potassium aluminum tungstate (space group P-3m1)
functional: PBE
cell volume per atom: 16.8 Å³/atom